DFT results

With r2SCAN ΔSCF on r2SCAN+rVV10 geometries, we obtain for a Cl atom (in C6H18BiClSbSi2; bonded to Bi; accepting an H bond from O) of the adsorbed product of the step O-BiCl2* + Sb(SiMe3)3 → O-BiCl(Sb(SiMe3)2)* + SiMe3Cl (earlier: BiCl3 binds at O-H and loses Cl as HCl) on α-cristobalite SiO$_{2}$(101) surface with 4.9 single silanol groups per nm² (adsorbed at a surface density of 0.61 × 10¹⁴ per cm²) (remark: not checked against measurements; the product may have lower forms) an initial-state part of the Cl 2p3/2 shift (relative to Cl bonded to Bi in gaseous BiCl3) of -0.50 eV.
With r2SCAN ΔSCF on r2SCAN+rVV10 geometries, we obtain for a Cl atom (bonded to Hf) of intact adsorbed HfCl4 on bare (0001)-oriented slab of hexagonal La$_{2}$O$_{3}$ (adsorbed at a surface density of 0.83 × 10¹⁴ per cm²) (remark: not checked against measurements) an initial-state part of the Cl 2p3/2 shift (relative to Cl bonded to Hf in gaseous HfCl4) of -1.81 eV.